DFT results

crystal	functional	remark	result
the gas-phase reaction ZnEt2(OH2) → ZnEt2 + H2O	PBE0-D3(BJ)	not checked against measurements	bond dissociation enthalpy at 298 K 19.6 kJ/mol; reaction entropy at 298 K and 1 bar 135 J/(mol K)
the gas-phase reaction V(NtBu)(NH2)3 → V(NtBu)(NH2)2 + NH2	PBE0-D3(BJ)	not checked against measurements	bond dissociation enthalpy at 298 K 298.8 kJ/mol; reaction entropy at 298 K and 1 bar 178 J/(mol K)
gas-phase reaction LaCl2(NCO) → LaCl2 + NCO	ωB97M-V//PBE0-D3(BJ)	not checked against measurements	bond dissociation enthalpy at 298 K 515.4 kJ/mol; Gibbs energy of reaction at 298 K and 1 bar 472 kJ/mol; Gibbs energy of reaction at 500 K and 1 bar 440 kJ/mol; Gibbs energy of reaction at 700 K and 1 bar 407 kJ/mol
gas-phase reaction LaCl3(SMe2) → LaCl3 + Me2S	CCSD(T)//PBE0-D3(BJ)	not checked against measurements	bond dissociation enthalpy at 298 K 104.1 kJ/mol
the gas-phase reaction PEt3 → PEt2 + Et	r²SCAN-D4//PBE0-D3(BJ)	-	bond dissociation enthalpy at 298 K 265.3 kJ/mol
the gas-phase reaction TaCl4(OSiMe3) → TaCl4 + OSiMe3	ωB97M-V//PBE0-D3(BJ)	not checked against measurements	bond dissociation enthalpy at 298 K 458.5 kJ/mol; Gibbs energy of reaction at 298 K and 1 bar 402 kJ/mol; Gibbs energy of reaction at 500 K and 1 bar 362 kJ/mol; Gibbs energy of reaction at 700 K and 1 bar 322 kJ/mol
gas-phase reaction Zr(SiMe3)(NMe2)3 → Zr(NMe2)3 + SiMe3	PBE0-D3(BJ)	not checked against measurements	bond dissociation enthalpy at 298 K 255.0 kJ/mol; reaction entropy at 298 K and 1 bar 187 J/(mol K)
gas-phase reaction SbH2 → SbH + H	CCSD(T)//PBE0-D3(BJ)	-	bond dissociation enthalpy at 298 K 257.2 kJ/mol